Computed values

Within r2SCAN meta-GGA, monoclinic Hg5SeTe4 (010) [Cm] (9.1 Å film) (remark: doubtful: the cells may differ in a second way, such as a distortion that only some of them made, so their differences needn't come from the stated change) is found to have a CBM depth below vacuum of 4.25 eV.
Within HSE06 hybrid DFT, the (11-20) surface of NaIrS2 [P-3m1] (7.3 Å film) is found to have a CBM depth below vacuum of 3.79 eV.
Within GGA-PBEsol, the (010) surface of CdZn4S3Te2 [Imm2] (6.1 Å film) is found to have a CBM depth below vacuum of 3.93 eV.
Within HISS, tetragonal Cd2P4SiSn (100) [I-4] (14.4 Å film) is found to have a CBM depth below vacuum of 3.75 eV.
monoclinic AgFO (010) [C2/m] (9.6 Å film) was studied in DFT-LDA, where its CBM depth below vacuum equals 5.73 eV.
Within GGA-PBEsol, monoclinic Ca2O8SnTi2 (110) [C2/m] (10.5 Å film) is found to have a CBM depth below vacuum of 3.12 eV.
The (010) surface of MgCdS2 [Pna21] (8.1 Å film) was studied in EV93, where its CBM depth below vacuum equals 3.06 eV.
Within MS1, the (11-20) surface of Ba2NH [P-3m1] (5.8 Å film) is found to have a CBM depth below vacuum of 1.06 eV.
rhombohedral BGa3InP5 (11-20) [R3m] (3.8 Å film) was studied in HISS, where its CBM depth below vacuum equals 3.61 eV.
Within HISS, tetragonal O6PtSr2Ti (100) [I4/m] (8.2 Å film) is found to have a CBM depth below vacuum of 4.77 eV.
A nanosheet of tetragonal Bi2BrClO2 [P4mm] (2 layers) was studied in PBEsol+D3(BJ) (remark: doubtful), where its CBM depth below vacuum equals 5.22 eV.
A nanosheet of monoclinic S2Sb6Se2Te5 [C2/m] (2 layers) was studied in HSE06+D3(BJ) (remark: doubtful: this k-mesh is coarse for a metal), where its CBM depth below vacuum equals 4.40 eV.